Mn2GeSe4 (No. 121) by PET-OMat-S (machine-learned potential) (remark: doubtful: it relaxed to a cell whose proportions differ from the given one's by over 8%) → formation energy from the elements -0.4 eV per atom